Computed values

r2SCAN+D3(BJ) gives a free-standing 2D crystal of monoclinic Zr3Se4Te2 (space group No. 12) (1 layer thick) a mean distance to the closest neighbouring atom of 2.728 angstrom, an out-of-plane distance between the outermost atoms of 3.760 angstrom, an a of 3.867 angstrom and a b-axis lattice constant of 20.04 angstrom.
r²SCAN gives the rhombohedral Ir2Ni3 (10-11) surface (space group No. 166) (6.8 Å thick layer) a mean distance to the closest neighbouring atom of 2.462 angstrom, a geometric slab thickness excluding atomic radii of 6.061 angstrom and a shortest interatomic distance of 2.389 angstrom.
r²SCAN predicts that the orthorhombic Ta6WMo5 (001) surface (space group No. 71) (20.3 Å thick layer) has a mean distance to the closest neighbouring atom of 2.759 angstrom, a geometric slab thickness excluding atomic radii of 18.14 angstrom and a shortest interatomic distance of 2.708 angstrom.
HSE06 gives the monoclinic Ga3Al2PAs4 (010) surface (space group No. 8) (6.0 Å thick layer) a mean distance to the closest neighbouring atom of 2.406 angstrom, a geometric slab thickness excluding atomic radii of 4.501 angstrom and a shortest interatomic distance of 2.324 angstrom.
PBEsol gives the hexagonal Ti2Cu3Si (10-10) surface (space group No. 194) (12.6 Å thick layer) a mean distance to the closest neighbouring atom of 2.491 angstrom, a geometric slab thickness excluding atomic radii of 11.26 angstrom and a shortest interatomic distance of 2.334 angstrom.
r²SCAN predicts that the orthorhombic Y2Ni3 (110) surface (space group No. 64) (8.8 Å thick layer) has a mean distance to the closest neighbouring atom of 2.482 angstrom, a geometric slab thickness excluding atomic radii of 8.064 angstrom and a shortest interatomic distance of 2.306 angstrom.
PBEsol predicts that the (001) surface of Co3PtNi2 (space group I41/amd) (10.5 Å film) has a mean distance to the closest neighbouring atom of 2.458 angstrom, a geometric slab thickness excluding atomic radii of 8.745 angstrom and a shortest interatomic distance of 2.420 angstrom.
HSE06+D3 gives a free-standing 2D crystal of triclinic Re2STe3 (space group No. 2) (1 layer thick) a mean distance to the closest neighbouring atom of 2.493 angstrom, an out-of-plane distance between the outermost atoms of 3.655 angstrom, an a of 6.830 angstrom and a b-axis lattice constant of 7.015 angstrom.
r²SCAN predicts that the tetragonal MgLaZnIn2 (100) surface (space group No. 119) (6.7 Å thick layer) has a mean distance to the closest neighbouring atom of 2.853 angstrom, a geometric slab thickness excluding atomic radii of 5.826 angstrom and a shortest interatomic distance of 2.620 angstrom.
r²SCAN gives the (001) surface of Sc3Si (space group Pnma) (8.4 Å film) a mean distance to the closest neighbouring atom of 2.745 angstrom, a geometric slab thickness excluding atomic radii of 7.210 angstrom and a shortest interatomic distance of 2.686 angstrom.
r²SCAN predicts that the (100) surface of Sc2PdSi2 (space group P4/mbm) (12.6 Å film) has a mean distance to the closest neighbouring atom of 2.564 angstrom, a geometric slab thickness excluding atomic radii of 11.61 angstrom and a shortest interatomic distance of 2.412 angstrom.
r²SCAN gives the cubic ZrAu2Ga (110) surface (space group No. 225) (9.3 Å thick layer) a mean distance to the closest neighbouring atom of 2.799 angstrom, a geometric slab thickness excluding atomic radii of 7.598 angstrom and a shortest interatomic distance of 2.724 angstrom.
PBEsol gives a (001) surface slab of CsLiPbSe2 (about 10 Å thick, orientation given in the ordered crystal's axes, with thallium in place of the outermost cesium) a mean distance to the closest neighbouring atom of 2.718 angstrom, an out-of-plane distance between the outermost atoms of 6.077 angstrom and a minimum distance d_min from a substitution site to any atom in the rest of the slab of 3.111 angstrom.
r²SCAN gives the (110) surface of TaCo8 (space group I4/mmm) (10.6 Å film) a mean distance to the closest neighbouring atom of 2.446 angstrom, a geometric slab thickness excluding atomic radii of 9.302 angstrom and a shortest interatomic distance of 2.397 angstrom.
r²SCAN predicts that the rhombohedral Pt2AgCu4 (11-20) surface (space group No. 160) (5.4 Å thick layer) has a mean distance to the closest neighbouring atom of 2.486 angstrom, a geometric slab thickness excluding atomic radii of 4.359 angstrom and a shortest interatomic distance of 2.386 angstrom.
PBEsol gives a (110) film of Ta4VMo (about 9 Å thick, with Nb for the outermost V) a mean distance to the closest neighbouring atom of 2.691 angstrom, an out-of-plane distance between the outermost atoms of 6.758 angstrom and a minimum distance d_min from a substitution site to any atom in the rest of the slab of 2.729 angstrom.